We ran HSE06-D3(BJ)//r²SCAN+rVV10 on the etch step (*O)SiF3 + CHF3(g) → *OCHF2 + SiF4(g) (CHF3 breaking the last Si-O back bond; once the site has reacted with 2 HF) on amorphous SiO2 with 4.1 OH per nm² (at the Si that starts bonded to F at 1.56, F at 1.57, F at 1.57 and O at 1.60 Å, whose 1.60 Å bond breaks, 1.45 nm² cell) (remark: one patch of a glass that a learned potential made; one site of one small amorphous model; the surface is metastable, as it has a lower form) and found that its theoretical electronic band gap of the thin slab prior to the step, with surface states included is 7.52 eV, its E_HOMO (slab, before reaction, vs. vacuum) is -9.15 eV, its vacuum-referenced lowest unoccupied eigenvalue of the slab prior to the step is -1.62 eV, its theoretical post-step slab gap (thin slab, incl. surface states, free of gaseous products) is 7.36 eV, its position of the slab's highest occupied electronic level after the step and loss of any gaseous product (vacuum level set to zero) is -9.02 eV and its lowest unoccupied orbital energy ε_LUMO of the slab relative to E_vac (post-step, any volatile product removed) is -1.66 eV.

We ran HSE06-D3(BJ)//r²SCAN+rVV10 on the etch step (*N)2SiF2 + HF(g) + HF(g) → (*N)SiF3 + *NH + HF(g) (HF breaking the Si-N back bond, with a second HF as the proton's relay; once the site has reacted with 1 HF; the site also has a dative bond to *NH2) on β-Si3N4(0001) with 6.0 F and 6.0 NH per nm² (1.50 nm² cell) (remark: one edge is a state of the slab's back) and found that its theoretical electronic band gap of the thin slab prior to the step, with surface states included is 5.00 eV, its E_HOMO (slab, before reaction, vs. vacuum) is -7.13 eV and its vacuum-referenced lowest unoccupied eigenvalue of the slab prior to the step is -2.13 eV.

When the reaction O-H* + O-Mg(C5H5)* → (O)2Mg* + CpH (later ligand exchange; following O-H* + MgCp2 → O-Mg(C5H5)* + CpH; the grafted Mg is bonded to two O and one OH of the surface) on hydroxylated monoclinic-phase HfO2(-111) at 2.3 terminal plus 2.3 bridging OH per nm² (simulation cell of area 1.31 nm²) is calculated with HSE06-D3(BJ)//r²SCAN+rVV10, the theoretical thin-slab band gap with surface states for the starting surface is 4.50 eV, the pre-reaction HOMO level of the slab relative to E_vac is -6.25 eV, the lowest unoccupied eigenvalue of the slab prior to the step (E_vac = 0) is -1.75 eV, the theoretical E_gap (thin slab, incl. surface states, TS) is 4.61 eV, the theoretical gap between the highest occupied and lowest unoccupied levels of the reacted thin slab (surface states included, any gaseous product removed) is 4.90 eV and the ε_HOMO of the product slab relative to the vacuum level after removal of any volatile product is -6.47 eV.

When the reaction I* + H* → HI(g) (recombinative desorption) at neighbouring atoms of two dimers in one row (Si-I and Ge-H) on otherwise clean Si(001)-2×1 (simulation cell of area 2.36 nm²) is calculated with HSE06-D3(BJ)//r²SCAN+rVV10 (remark: its k-points omit Γ, so the gap may be too wide), the theoretical thin-slab band gap with surface states for the starting surface is 0.94 eV, the pre-reaction HOMO level of the slab relative to E_vac is -5.44 eV and the lowest unoccupied eigenvalue of the slab prior to the step (E_vac = 0) is -4.50 eV.

When the reaction Si3H8(g) → Si2H5* + SiH3* (dissociative adsorption; Si2H5 goes to the Si adatom and SiH3 to the Si rest atom) at an adatom and the nearest rest atom (bare Si and bare Si) on clean Si(111)-2×2 with adatoms (1.54 nm² cell) is calculated with HSE06-D3(BJ)//r²SCAN+rVV10 (remark: its k-points omit Γ, so the gap may be too wide), the theoretical thin-slab band gap with surface states for the starting surface is 1.11 eV, the pre-reaction HOMO level of the slab relative to E_vac is -5.26 eV, the lowest unoccupied eigenvalue of the slab prior to the step (E_vac = 0) is -4.15 eV, the theoretical E_gap (thin slab, incl. surface states, TS) is 1.08 eV and the theoretical energy gap of the thin slab including surface states with the products bound to the surface is 1.00 eV.

When the etch step (*Ge)GeF3 → *GeF + GeF2(g) (GeF2 leaving; once the site has reacted with 2 HF) on Ge(110) surface with each topmost Ge atom bonded to one H atom (in-plane cell area of 1.36 nm²) is calculated with HSE06-D3(BJ)//r²SCAN+rVV10 (remark: its k-points omit Γ, so the gap may be too wide), the theoretical electronic band gap of the thin slab prior to the step, with surface states included is 2.14 eV, the E_HOMO (slab, before reaction, vs. vacuum) is -5.64 eV, the vacuum-referenced lowest unoccupied eigenvalue of the slab prior to the step is -3.50 eV and the theoretical electronic gap of the thin slab model at the TS geometry, counting surface states is 1.52 eV.